DFT results

With rev-vdW-DF2, we obtain for HNEt2 adsorbed on bare Cu(111) (coverage 1.14 per nm², intact) (remark: the same calculation in r2SCAN+rVV10 missed its lab check) an adsorption energy (negative if bound) of -0.88 eV.
Calculations on the manganese–mercury neutral-atom pair in isolation (lowest state found, E(AB) − E(A) − E(B)) with scalar-relativistic PBE0 (remark: not checked against measurements) yield an interaction energy (0.7 Å apart) of 762.4 eV, an interaction energy (0.8 Å apart) of 444.3 eV, an interaction energy (0.9 Å apart) of 271.3 eV, an interaction energy (1 Å apart) of 171.8 eV, an interaction energy (1.1 Å apart) of 112.4 eV and an interaction energy (1.2 Å apart) of 75.87 eV.
With a collision-limit estimate on PBE0-D3(BJ) with Lindemann falloff, we obtain for the gas-phase reaction SiBr2I2 → SiBrI2 + Br (remark: not checked against measurements) a log10 of an upper bound on the rate constant in s⁻¹ (300 °C, in 100 Pa of N2) of -14.9.
With r2SCAN + Landauer transport, we obtain for the Mo(110)/Cu(111) (bcc/fcc) contact with an interlayer of 28.4 O atoms per nm² (stacking from bottom to top, 11:14 coincidence cell, strain ≤ 1.7%, close-packed rows rotated by 4° from one crystal to the next) (remark: this method missed its lab check on sharp joins of pure metals; an idealized interface) a specific resistance of 6.99 fΩ m², a mean electron reflection probability (incident from the lower Mo) of 89.0 %, a mean electron reflection probability (incident from the upper Cu) of 88.6 % and a Landauer conductance per area of 0.1270 ×10¹⁵ S/m².
With r2SCAN+rVV10//rev-vdW-DF2, we obtain for CH₃O on tetragonal MoSi₂(112) with Si termination (remark: the same calculation in rev-vdW-DF2 missed its lab check) a formation energy (against CH4(g), H2O(g) and H2(g)) of -0.34 eV.
With r2SCAN+rVV10, we obtain for the reaction O-Zr(NMe2)3* + H → O-Zr(NMe2)2(NMeCH2)* + H2 (hydrogen abstraction by a radical; following O-H* + Zr(NMe2)4 → O-Zr(NMe2)3* + HNMe2; the grafted Zr is bonded to one O and one OH of the surface) on α-cristobalite SiO₂(101) terminated by 4.9 non-geminal single silanol groups per nm² (1.63 nm² simulation cell) a zero-point correction to the adsorption energy before reaction of -0.01 eV and a zero-point correction to the reaction energy (from the separated reactants to the separated products) of -0.09 eV.
With PBEsol + Landauer transport, we obtain for the Σ37 (743)[-111] symmetric tilt grain boundary in fcc Rh (remark: the same calculation in r2SCAN missed its lab check) a specific resistance of 0.415 fΩ m², a mean electron reflection probability of 48.8 % and a Landauer conductance per area of 1.175 ×10¹⁵ S/m².
Calculations on a free-standing HfO₂ slab (parent phase: polar orthorhombic Pca21, orientation: (101), cation layers: 4) (P ∥ c, OH⁻(ads) on the P+ face and H⁺(ads) on the P− face, 1 of each per 36 Å² cell) with r2SCAN+rVV10 (remark: not checked against measurements) yield a surface energy (mean of both faces, relative to the crystal and free H2O at 0 K) of 1.52 J/m2, an energy relative to the bulk monoclinic (P21/c) phase and free H2O at 0 K of 906.5 meV per cation, an energy of the crystal that it was cut from relative to the bulk monoclinic (P21/c) phase of 44.8 meV per cation and an energy change from the bare film (per pair of charges put on the faces, taking up H2O, negative if favorable) of -3.077 eV.
Calculations on Fe incorporated on the Si sublattice (FeSi) in 4H-silicon carbide (4H polytype, charge +1, spin 3/2, on the hexagonal site of Si, about C3v symmetry, nucleus: Fe with 4 C at 1.94 to 1.95 Å, part of the defect and with the most spin) with PBEsol on HSE06 geometries (remark: the ground state is unsure; not a gapped ground state in this method) yield a net spin on the atom (in its Voronoi cell) of 2.525 electrons.
With r2SCAN+rVV10, we obtain for one Kr atom in a-SiC:H with 42 at.% H (modeled as Si₄₀C₄₄H₆₀) (at the bottleneck of one cell, in a ring of 9 Si and 9 C atoms, centered 1.42 Å from the nearest atom of the unperturbed glass, shortest contact Kr–H 2.16 Å) (remark: the glass is a bond-switching model) a length of the hop over the barrier of 6.4 Å, a largest net move of an atom of the glass in the hop over the barrier of 2.3 Å, a barrier of that single hop from its shallower side (at coarser settings) of 1.81 eV and a barrier of that single hop from its deeper side (at coarser settings) of 3.15 eV.
Calculations on the gas-phase abstraction Rh(Me-amd)(CO)2 + H → Rh(CH3NC(CH2)NCH3)(CO)2 + H2 (Me-amd: N,N'-dimethylacetamidinate) with ωB97M-V//ωB97X-D3(BJ) (remark: this method missed its lab check on activation energies) yield an activation enthalpy at 298 K (from separated reactants, doublet path) of 32.2 kJ/mol.
With r²SCAN, we obtain for Pd incorporated on the Si sublattice (PdSi) in sinoite (disilicon dinitride oxide) a distance from the Pd atom to its nearest neighbour, O (charge +2) of 1.86 Å, a displacement of the Pd atom from the lattice site (charge +2) of 0.20 Å, a distance from the Pd atom to its nearest neighbour, O (charge +1) of 1.90 Å, a displacement of the Pd atom from the lattice site (charge +1) of 0.28 Å, a distance from the Pd atom to its nearest neighbour, N (charge -1) of 1.97 Å and a displacement of the Pd atom from the lattice site (charge -1) of 0.45 Å.
With rev-vdW-DF2, we obtain for CHC* on Ru(101̄5) (periodic surface cell of 1.35 square nanometres) a work function (5.9 per nm²) of 4.31 eV, a mean Bader charge per adsorbate (5.9 per nm²) of -0.67 e, a work function (7.4 per nm²) of 4.08 eV, a mean Bader charge per adsorbate (7.4 per nm²) of -0.65 e, a work function (8.1 per nm²) of 3.93 eV and a mean Bader charge per adsorbate (8.1 per nm²) of -0.62 e.
Calculations on the reaction SiHCl3(g) → SiCl3* + H* (dissociative adsorption) at two neighbouring rebonded atoms at a step's foot (bare Si and bare Si) on clean, stepped (001) surface of silicon (2×1, SB steps, rebonded edge) (4.73 nm² simulation cell) with transition-state theory on rev-vdW-DF2//r2SCAN+rVV10 (remark: r2SCAN+rVV10 missed its lab check on barriers; a structure isn't fully relaxed; its electronic state is in doubt; the steps were kept buckled, though a level form with spins is lower in some methods) yield a log10 of the rate of crossing the barrier in s⁻¹ (from the gas at 1 Torr, per free site, 400 °C) of 3.8, a log10 of the rate of crossing the barrier in s⁻¹ (from the gas at 1 Torr, per free site, 600 °C) of 3.4, a log10 of the rate of crossing the barrier in s⁻¹ (from the gas at 1 Torr, per free site, 800 °C) of 3.1, a log10 of the rate of crossing the barrier in s⁻¹ (from the gas at 1 Torr, per free site, 1000 °C) of 3.0, a log10 of the rate constant of crossing the barrier in s⁻¹ (from the adsorbed state, 400 °C) of 11.6 and a log10 of the rate constant of crossing the barrier in s⁻¹ (from the adsorbed state, 600 °C) of 11.7.
Calculations on Mn on Al's site at the superlattice intrinsic stacking fault on (111) in scandium trialuminide (Pm3̄m) (1/3[1̄1̄2] translation across the fault plane) with PBEsol on r2SCAN geometries (remark: not checked against measurements; this method finds another magnetic state) yield a segregation energy (on the site nearest the fault plane, negative if bound) of -0.203 eV.
Calculations on one Zn atom on free-standing monolayer 1T-SnS2 with two S vacancies, one in each face and as close as they can be (where it lands) with r2SCAN+rVV10 yield a Bader charge of Zn of 0.50 e, a Hirshfeld moment of Zn of 0.00 μB, a net spin moment of 0 μB, a shortest Zn-S distance of 2.34 Å and a shortest Zn-Sn distance of 2.64 Å.
Calculations on the 8-formula-unit anatase TiO₂ cell containing 2 In_Ti and 2 Cl_O (energetically preferred among the configurations studied, no residual stress, space group No. 8 (Cm), a ≤ b (ideal anatase host axes), monodomain at 0 K with strain held fixed) with PBEsol (remark: the same calculation in r2SCAN+rVV10 missed its lab check; the anatase cell is probably only metastable) yield a mean static permittivity of 16.6, a static permittivity along a of 19.6, a static permittivity along b of 13.3 and a static permittivity along c of 16.9.
With HSE06, we obtain for the Ta interstitial (Taᵢ) in boron carbide (Cm) a distance from the Ta atom to its nearest neighbour, C (charge +3) of 1.96 Å, a distance from the Ta atom to its nearest neighbour, C (charge +1) of 1.98 Å, a distance from the Ta atom to its nearest neighbour, B (charge -1) of 2.07 Å and a distance from the Ta atom to its nearest neighbour, B (charge -3) of 2.01 Å.
With RPBE, we obtain for a Mn substitutional (MnIr) in fcc iridium (Fm3̄m) (remark: the same calculation in PBEsol missed its lab check) an isotropic principal value of the elastic dipole (positive if it expands the crystal) of -3.4 eV.
With r²SCAN, we obtain for Bi at the Cu(111)/TaN(0001) coincidence interface with Ta-terminated WC-type TaN (1 solute per 0.66 nm², 4:3 surface unit cell match, twist angle 30°, TaN strain -0.6% and -0.6%) (remark: not checked against measurements; an idealized interface, with no sites tried inside the TaN) a segregation energy from a substitutional site in bulk Cu (negative if bound) (most stable site) of -0.12 eV.
Calculations on a C atom (bonded to 3 H and Al, and to Ti of the surface; one of 2 alike) of intact adsorbed AlMe2(OiPr) on pristine (001) facet of C54-type TiSi₂ (surface coverage 0.64 nm⁻²) with RPBE ΔSCF on r2SCAN+rVV10 geometries (remark: not checked against measurements; the thin slab distorts; the surface is metastable, as it has a lower form; a bond of the surface opens) yield a core-level C 1s binding-energy shift (relative to C bonded to 3 H and Al in gaseous AlMe2(OiPr), after adding the adsorbate-free surface's work function) of -1.80 eV.
Calculations on the gas-phase insertion Si(CH3)3(N(CH3)2) + SiCl2 → CH3N(CH3)Si(CH3)2SiCl2CH3 with ωB97M-V//ωB97X-D3(BJ) yield a reaction enthalpy at 298 K of -143.5 kJ/mol, a Gibbs energy of reaction at 100 °C and 1 bar of -79.8 kJ/mol, a Gibbs energy of reaction at 200 °C and 1 bar of -61.8 kJ/mol, a Gibbs energy of reaction at 300 °C and 1 bar of -43.9 kJ/mol and a Gibbs energy of reaction at 400 °C and 1 bar of -26.1 kJ/mol.
Calculations on WCl5 adsorbed on a full inhibitor layer of butanethiol (bound by BuSH → C4H9S* + ½ H2; 5.6 per nm²), less one molecule per cell, on clean TiN(100) surface (1.78 nm² surface unit cell, gas-phase pressure of 10 Pa) with transition-state theory on rev-vdW-DF2//r2SCAN+rVV10 (remark: not checked against measurements; its electronic state is in doubt; the reference layer relaxed to a lower form; with estimated vibrations) yield a log10 of the equilibrium fractional coverage by the intact molecule, ignoring reactions (400 °C) of -8.8.
With PW6B95-D3(BJ)//ωB97X-D3(BJ), we obtain for the gas-phase ligand exchange Nb((CH3)3CN)(N(CH3)2)3 + BH3 → NbH((CH3)3CN)(N(CH3)2)2 + BH2N(CH3)2 (remark: not checked against measurements) a transition-state enthalpy at 298 K (relative to the separated reactants, singlet path, step 2 of 2) of -96.6 kJ/mol.
Calculations on the gas-phase dissociative ionization e⁻ + WO2(OH)(OtBu) → WO2(OH)⁺ + OtBu + 2 e⁻ with r2SCAN-D4//ωB97X-D3(BJ) (remark: not checked against measurements) yield a thermochemical threshold energy at 0 K of 13.85 eV.
With LAK on r2SCAN geometries, we obtain for a Ga atom (bonded to 5 O; to 4 O without the defect; 2.37 Å from the defect) at interstitial H (charge -1; as a hydroxyl; nearest metals Ga at 2.4 Å, In at 2.6 Å, Ga at 2.7 Å, Ga at 2.9 Å and Zn at 3.1 Å) in amorphous InGaZnO4 (cooled at 3 K/ps) (remark: such values missed their lab check; a learned potential made the glass; metals trap two of the electrons, and in HSE06 such forms are almost never as stable as charge +1) a quadrupole coupling C_Q of ⁷¹Ga of -18.8 MHz.
Calculations on interstitial H near the SiO₂/Si(110) interface (interface 2, 0.1 Å deep in Si, 2 bonded Si neighbours when charged +1, 1 when charged -1) with HSE06 (remark: one site in one model; its depth differs with its charge; this method missed its lab check; includes rebonding) yield a mass-weighted displacement ΔQ between the charge states (+1/-1) of 6.5 amu^½ Å.
With CCSD(T)//ωB97X-D3(BJ), we obtain for the gas-phase dissociative ionization e⁻ + RhMe3 → RhMe2 + CH3⁺ + 2 e⁻ (remark: not checked against measurements) a thermochemical threshold energy at 0 K of 12.36 eV.
Calculations on the reaction C₂F₅Cl(g) + e⁻ → C₂F₅⁻(g) + Cl(g) (parent molecule: chloropentafluoroethane) with B2GP-PLYP-D3(BJ)//ωB97X-D3(BJ) (remark: not checked against measurements) yield a thermochemical threshold energy at 0 K of 1.69 eV.
Calculations on HfCl4 adsorbed on a full inhibitor layer of acetylacetone (enol) (bound by Hacac + OH* → C5H7O2* + H2O; 3.6 per nm²) on amorphous Al2O3 with 7.2 OH per nm² (1.11 nm² cell) with transition-state theory on r2SCAN+rVV10 (remark: not checked against measurements; one patch of a glass that a learned potential made; the slab has a lower form; with estimated vibrations) yield a Arrhenius activation energy of molecular desorption (250 °C) of 1.51 eV, a log10 of the prefactor of molecular desorption in s⁻¹ (250 °C) of 17.0, a log10 of the rate constant of molecular desorption in s⁻¹ (150 °C) of -1.0, a log10 of the rate constant of molecular desorption in s⁻¹ (250 °C) of 2.5 and a log10 of the rate constant of molecular desorption in s⁻¹ (350 °C) of 4.8.
Calculations on a surface N atom (bonded to 3 H and Si; donating an H bond to N, donating 2 H bonds to O; level with the adsorbate-free surface's top heavy atom) beside reacted acetylacetone (enol) (split into C5H7O2 (with no bond to the surface) and H (on N)) on β-Si₃N₄(0001) surface with 6.0 NH₂ and 6.0 NH groups per nm² (surface coverage 0.67 nm⁻²) with HSE06 ΔSCF on r2SCAN+rVV10 geometries (remark: its lab check passed, but had no case like this; other products may be lower) yield a core-level N 1s binding energy (from the vacuum level of the adsorbate-free surface, calibrated to one measured line) of 403.73 eV and a core-level N 1s binding-energy shift (relative to the substrate's own line) of 3.29 eV.
With r2SCAN-D4//ωB97X-D3(BJ), we obtain for the reaction MoCl₄(g) + e⁻ → MoCl₃⁻(g) + Cl(g) (remark: not checked against measurements) a thermochemical threshold energy at 0 K of 1.35 eV.